cubic yttrium(III) oxide, F–Ge complex (FO–GeY), charge-state-specific ground-state geometry
functional: DD-r2SCAN
remark: not checked against measurements
Ω_rel at q = 0: 4.9 Å3
lower bound over defect orientations of the formation energy change per unit tensile biaxial strain in the (001) plane, defect charge 0: -59 meV/%
largest (most positive or least negative) strain derivative of the formation energy among defect orientations, (001) biaxial tension, q = 0: -27 meV/%
minimum ∂E_form/∂ε over orientations, uniaxial tension along [110] with lateral relaxation, charge state 0: -43 meV/%
strain sensitivity of the defect formation energy under [110] uniaxial tensile stress, signed maximum over orientations (q = 0): 2 meV/%

baddeleyite-type hafnium dioxide, Mg–S complex (MgHf–SO), charge-state-specific ground-state geometry
functional: DFT-HSE06
remark: not checked against measurements
Ω_rel for q = -2 with EF at the valence-band maximum: 7.1 Å3
ΔV_rel (q = -2, EF = EC): 7.0 Å3
dE_f/dε_∥ ((001) biaxial strain, tension positive, charge state -2, EF = E_VBM): -273 meV/%
dE_f/dε (uniaxial stress ∥ [100], tensile ε > 0, q = -2, EF = E_VBM): -97 meV/%

CuAu-I ordered InGaAs₂, Be–Te complex (BeGa–TeAs), ordered alloy, ground-state structure in each charge state
functional: DFT-HSE06
remark: not checked against measurements
Ω_rel at q = 0: -1.2 Å3
formation energy sensitivity to equibiaxial tensile strain in the (001) plane for the defect with charge 0, ∂E_form/∂ε: 5 meV/%
min. dE_f/dε over orientations (uniaxial stress ∥ [100], tetragonal cell, tensile ε > 0, q = 0): -6 meV/%
max. dE_f/dε over orientations (uniaxial stress ∥ [100], tetragonal cell, tensile ε > 0, q = 0): 12 meV/%

4H-SiC [P63mc], C on Si's site next to Si on C's site, in its lowest form at each charge
functional: DFT-HSE06
remark: not checked against measurements
Ω_rel for q = +1 with EF at the valence-band maximum: 3.4 Å3
ΔV_rel (q = +1, EF = EC): 3.8 Å3
dE_f/dε_∥ ((001) biaxial strain, tension positive, charge state +1, EF = E_VBM): -81 meV/%
strain sensitivity of the defect formation energy under [100] uniaxial tensile stress, signed minimum over orientations (q = +1, Fermi level at VBM): -67 meV/%
max. dE_f/dε over orientations (uniaxial stress ∥ [100], tensile ε > 0, q = +1, EF = E_VBM): 37 meV/%

BN [F-43m], Be on B's site next to C on N's site, in its lowest form at each charge
functional: DFT-HSE06
remark: not checked against measurements
Ω_rel at q = 0: 4.9 Å3
formation energy sensitivity to equibiaxial tensile strain in the (001) plane for the defect with charge 0, ∂E_form/∂ε: -194 meV/%
minimum ∂E_form/∂ε over orientations, uniaxial tension along [110] with lateral relaxation, charge state 0: -127 meV/%
strain sensitivity of the defect formation energy under [110] uniaxial tensile stress, signed maximum over orientations (q = 0): -68 meV/%

sapphire (aluminium oxide), Ga–Zr complex (GaAl–ZrAl), charge-state-specific ground-state geometry
functional: DD-r2SCAN
remark: not checked against measurements
Ω_rel for q = +1 with EF at the valence-band maximum: 13.2 Å3
ΔV_rel (q = +1, EF = EC): 21.2 Å3
dE_f/dε_∥ ((001) biaxial strain, tension positive, charge state +1, EF = E_VBM): -330 meV/%
dE_f/dε (uniaxial stress ∥ [100], tensile ε > 0, q = +1, EF = E_VBM): -116 meV/%

Pd₂Si (dipalladium silicide) [P6̄2m], V_Pd–He complex, symmetry-distinct Pd site of lowest energy, 5 He–Si and 12 He–Pd contacts
functional: DFT-r2SCAN
remark: rough, from a coarse k-mesh
relaxation volume ΔV_rel: 0.2 Å3

zinc-blende GaAs [F-43m], Se on As's site next to a vacancy of Ga, in its lowest form at each charge
functional: DFT-HSE06
remark: the spin is unsure
Ω_rel at q = 0: -10.1 Å3
formation energy sensitivity to equibiaxial tensile strain in the (001) plane for the defect with charge 0, ∂E_form/∂ε: 52 meV/%
minimum ∂E_form/∂ε over orientations, uniaxial tension along [110] with lateral relaxation, charge state 0: 0 meV/%
strain sensitivity of the defect formation energy under [110] uniaxial tensile stress, signed maximum over orientations (q = 0): 52 meV/%

β-trisilicon tetranitride, Mg–P complex (MgSi–PSi), charge-state-specific ground-state geometry
functional: DFT-r2SCAN
remark: not checked against measurements
Ω_rel for q = +1 with EF at the valence-band maximum: 6.5 Å3
ΔV_rel (q = +1, EF = EC): 8.8 Å3

AlN (aluminium nitride), Ca–vacancy complex (CaAl–VN), charge-state-specific ground-state geometry
functional: DFT-HSE06
remark: not checked against measurements
Ω_rel at q = 0: 8.7 Å3
formation energy sensitivity to equibiaxial tensile strain in the (001) plane for the defect with charge 0, ∂E_form/∂ε: -223 meV/%
minimum ∂E_form/∂ε over orientations, uniaxial tension along [100] with lateral relaxation, charge state 0: -94 meV/%
strain sensitivity of the defect formation energy under [100] uniaxial tensile stress, signed maximum over orientations (q = 0): -49 meV/%

C (carbon) [Fd3̄m], substitutional Zr impurity (ZrC), charge-state-specific ground-state geometry
functional: DFT-r2SCAN
Ω_rel at q = 0: 16.3 Å3
formation energy sensitivity to equibiaxial tensile strain in the (001) plane for the defect with charge 0, ∂E_form/∂ε: -820 meV/%
minimum ∂E_form/∂ε over orientations, uniaxial tension along [110] with lateral relaxation, charge state 0: -522 meV/%
strain sensitivity of the defect formation energy under [110] uniaxial tensile stress, signed maximum over orientations (q = 0): -287 meV/%

ZnO (zinc monoxide), In–vacancy complex (InZn–VO), charge-state-specific ground-state geometry
functional: DD-r2SCAN
remark: the pair may not be bound; not checked against measurements
Ω_rel for q = +3 with EF at the valence-band maximum: 25.1 Å3
ΔV_rel (q = +3, EF = EC): 32.5 Å3
dE_f/dε_∥ ((001) biaxial strain, tension positive, charge state +3, EF = E_VBM): -353 meV/%
dE_f/dε (uniaxial stress ∥ [100], tensile ε > 0, q = +3, EF = E_VBM): -97 meV/%

cubic boron monoarsenide, C in an interstitial position (Cᵢ), at the global minimum of its migration energy profile
functional: DFT-r2SCAN
remark: not checked against measurements
Ω_rel at q = 0: 12.9 Å3

Si (elemental silicon), S–Cl complex (S_Si–Clᵢ), charge-state-specific ground-state geometry
functional: DFT-r2SCAN
Ω_rel at q = 0: 21.2 Å3
lower bound over defect orientations of the formation energy change per unit tensile biaxial strain in the (001) plane, defect charge 0: -215 meV/%
largest (most positive or least negative) strain derivative of the formation energy among defect orientations, (001) biaxial tension, q = 0: -58 meV/%
minimum ∂E_form/∂ε over orientations, uniaxial tension along [110] with lateral relaxation, charge state 0: -159 meV/%
strain sensitivity of the defect formation energy under [110] uniaxial tensile stress, signed maximum over orientations (q = 0): 28 meV/%

ZnTe [F-43m], Sb on Zn's site, in its lowest form at each charge
functional: DFT-r2SCAN
remark: not checked against measurements
Ω_rel for q = +1 with EF at the valence-band maximum: 29.6 Å3
ΔV_rel (q = +1, EF = EC): 45.8 Å3
dE_f/dε_∥ ((001) biaxial strain, tension positive, charge state +1, EF = E_VBM): -84 meV/%
dE_f/dε (uniaxial stress ∥ [110], tensile ε > 0, q = +1, EF = E_VBM): -42 meV/%

α-quartz silicon(IV) oxide [P3₂21], Au atom occupying a Si lattice site (AuSi), charge-state-specific ground-state geometry
functional: HSEsol
remark: depends on the cell's size; not checked against measurements
Ω_rel at q = 0: 31.2 Å3

InP (indium monophosphide), Cd–Se complex (CdIn–SeP), charge-state-specific ground-state geometry
functional: DFT-r2SCAN
Ω_rel at q = 0: 6.4 Å3
formation energy sensitivity to equibiaxial tensile strain in the (001) plane for the defect with charge 0, ∂E_form/∂ε: -25 meV/%
minimum ∂E_form/∂ε over orientations, uniaxial tension along [110] with lateral relaxation, charge state 0: -14 meV/%
strain sensitivity of the defect formation energy under [110] uniaxial tensile stress, signed maximum over orientations (q = 0): -11 meV/%

α-quartz GeO2 [P3121], interstitial B, in the lowest form on its migration path
functional: DFT-r2SCAN
remark: depends on the cell's size; a rival form or path lies close; not checked against measurements
Ω_rel for q = +3 with EF at the valence-band maximum: -11.7 Å3
ΔV_rel (q = +3, EF = EC): 8.3 Å3

β-gallia [C2/m], C–Ge complex (CO–GeGa), charge-state-specific ground-state geometry
functional: DFT-r2SCAN
remark: not checked against measurements
Ω_rel for q = +1 with EF at the valence-band maximum: 4.0 Å3
ΔV_rel (q = +1, EF = EC): 11.3 Å3
dE_f/dε_∥ ((001) biaxial strain, tension positive, charge state +1, EF = E_VBM): -224 meV/%
dE_f/dε (uniaxial stress ∥ [100], tensile ε > 0, q = +1, EF = E_VBM): -94 meV/%

CdTe (cadmium(II) telluride), P–vacancy complex (PTe–VTe), at the global minimum of its migration energy profile
functional: DFT-HSE06
remark: not checked against measurements
Ω_rel for q = +1 with EF at the valence-band maximum: 9.9 Å3
ΔV_rel (q = +1, EF = EC): 23.7 Å3

bixbyite indium sesquioxide [Ia3̄], Ga–N complex (GaIn–NO), charge-state-specific ground-state geometry
functional: DFT-r2SCAN
remark: not checked against measurements
Ω_rel for q = -1 with EF at the valence-band maximum: -5.2 Å3
ΔV_rel (q = -1, EF = EC): -10.6 Å3
lower bound over defect orientations of the formation energy change per unit tensile biaxial strain in the (001) plane, charge -1, Fermi level at VBM: 52 meV/%
maximum dE_f/dε over defect orientations for biaxial tensile strain in the (001) plane, q = -1, EF at the VBM: 58 meV/%
strain sensitivity of the defect formation energy under [110] uniaxial tensile stress, signed minimum over orientations (q = -1, Fermi level at VBM): 9 meV/%
max. dE_f/dε over orientations (uniaxial stress ∥ [110], tensile ε > 0, q = -1, EF = E_VBM): 28 meV/%

rutile tin(IV) oxide [P4₂/mnm], In–Nb complex (InSn–NbSn), charge-state-specific ground-state geometry
functional: DFT-HSE06
remark: not checked against measurements
Ω_rel at q = 0: 1.9 Å3
formation energy sensitivity to equibiaxial tensile strain in the (001) plane for the defect with charge 0, ∂E_form/∂ε: -39 meV/%
slope of defect formation energy vs. axial tensile strain, uniaxial stress in the [100] direction, q = 0: -8 meV/%

wurtzite GaN [P63mc], As on N's site next to Mg on Ga's site, in its lowest form at each charge
functional: DFT-r2SCAN
remark: the pair may not be bound; not checked against measurements
Ω_rel for q = -1 with EF at the valence-band maximum: 19.1 Å3
ΔV_rel (q = -1, EF = EC): 13.4 Å3
dE_f/dε_∥ ((001) biaxial strain, tension positive, charge state -1, EF = E_VBM): -372 meV/%
dE_f/dε (uniaxial stress ∥ [100], tensile ε > 0, q = -1, EF = E_VBM): -126 meV/%

cubic Sc2O3 [Ia-3], Mg on Sc's site next to N on O's site, in its lowest form at each charge
functional: DD-r2SCAN
remark: not checked against measurements
Ω_rel for q = +1 with EF at the valence-band maximum: 1.1 Å3
ΔV_rel (q = +1, EF = EC): 2.4 Å3

NiSi (nickel monosilicide) [Pnma], O in an interstitial position (Oᵢ), lowest-energy site, O coordinated by 1 Si and 3 Ni
functional: DFT-r2SCAN
remark: rough, from a coarse k-mesh
relaxation volume ΔV_rel: 11.3 Å3

HfSiO₄ (hafnium(IV) silicate) [I4₁/amd], La–vacancy complex (LaHf–VO), charge-state-specific ground-state geometry
functional: DFT-r2SCAN
remark: not checked against measurements
Ω_rel for q = -2 with EF at the valence-band maximum: 14.4 Å3
ΔV_rel (q = -2, EF = EC): 6.5 Å3

GaP (gallium monophosphide), Sn atom occupying a P lattice site (SnP), charge-state-specific ground-state geometry
functional: DFT-r2SCAN
remark: not checked against measurements
Ω_rel for q = -1 with EF at the valence-band maximum: 15.4 Å3
ΔV_rel (q = -1, EF = EC): 18.5 Å3
dE_f/dε_∥ ((001) biaxial strain, tension positive, charge state -1, EF = E_VBM): -97 meV/%
dE_f/dε (uniaxial stress ∥ [110], tensile ε > 0, q = -1, EF = E_VBM): -48 meV/%

rhombohedral lanthanum aluminum oxide, N–vacancy complex (NO–VO), charge-state-specific ground-state geometry
functional: DD-r2SCAN
remark: rough, as the host's stress is far from linear; not checked against measurements
Ω_rel for q = +1 with EF at the valence-band maximum: 1.5 Å3
ΔV_rel (q = +1, EF = EC): 0.1 Å3
dE_f/dε_∥ ((001) biaxial strain, tension positive, charge state +1, EF = E_VBM): 4 meV/%
strain sensitivity of the defect formation energy under [100] uniaxial tensile stress, signed minimum over orientations (q = +1, Fermi level at VBM): -64 meV/%
max. dE_f/dε over orientations (uniaxial stress ∥ [100], tensile ε > 0, q = +1, EF = E_VBM): 43 meV/%

monoclinic ZrO2 [P21/c], Nb on Zr's site next to interstitial O, in its lowest form at each charge
functional: DD-r2SCAN
remark: not checked against measurements
Ω_rel for q = -1 with EF at the valence-band maximum: -2.6 Å3
ΔV_rel (q = -1, EF = EC): -2.9 Å3
dE_f/dε_∥ ((001) biaxial strain, tension positive, charge state -1, EF = E_VBM): 117 meV/%
dE_f/dε (uniaxial stress ∥ [100], tensile ε > 0, q = -1, EF = E_VBM): 52 meV/%

anatase titanium(IV) oxide, Al–Y complex (AlTi–YTi), charge-state-specific ground-state geometry
functional: DFT-HSE06
remark: not checked against measurements
Ω_rel for q = -2 with EF at the valence-band maximum: 12.7 Å3
ΔV_rel (q = -2, EF = EC): 13.1 Å3
dE_f/dε_∥ ((001) biaxial strain, tension positive, charge state -2, EF = E_VBM): -212 meV/%
strain sensitivity of the defect formation energy under [100] uniaxial tensile stress, signed minimum over orientations (q = -2, Fermi level at VBM): -89 meV/%
max. dE_f/dε over orientations (uniaxial stress ∥ [100], tensile ε > 0, q = -2, EF = E_VBM): -79 meV/%

A-lanthanum(III) oxide, Ge–Ge complex (GeLa–GeLa), charge-state-specific ground-state geometry
functional: DFT-HSE06
remark: not checked against measurements
Ω_rel for q = -2 with EF at the valence-band maximum: 12.8 Å3
ΔV_rel (q = -2, EF = EC): 11.1 Å3
dE_f/dε_∥ ((001) biaxial strain, tension positive, charge state -2, EF = E_VBM): -83 meV/%
strain sensitivity of the defect formation energy under [100] uniaxial tensile stress, signed minimum over orientations (q = -2, Fermi level at VBM): -76 meV/%
max. dE_f/dε over orientations (uniaxial stress ∥ [100], tensile ε > 0, q = -2, EF = E_VBM): 45 meV/%

HfZrO4 [Pc], Ta on Hf's site next to interstitial O, an ordered alloy, in its lowest form at each charge
functional: DFT-r2SCAN
remark: not checked against measurements
Ω_rel for q = +1 with EF at the valence-band maximum: 2.9 Å3
ΔV_rel (q = +1, EF = EC): 5.0 Å3
dE_f/dε_∥ ((001) biaxial strain, tension positive, charge state +1, EF = E_VBM): 30 meV/%
dE_f/dε (uniaxial stress ∥ [100], tensile ε > 0, q = +1, EF = E_VBM): -27 meV/%